{"compound": "the third transition state in the aqueous cleavage of the Ti-N bond of Ti(OH)3-NHTi(OH)3 (a cluster model of the oxidised surface of a nitride of Ti) by H2SO4", "system": "3 further explicit waters, etchant at 1 mol/L, its parts already together, a path on which the metal first binds the new group; at this point: Ti-N breaks", "method": "ωB97M-V/SMD//B3LYP-D4", "Ti-N Wiberg bond order (bond to the leaving group)": 0.07, "intrinsic atomic orbital charge on the central Ti [e]": 1.47, "intrinsic atomic orbital charge on the leaving N [e]": -0.86}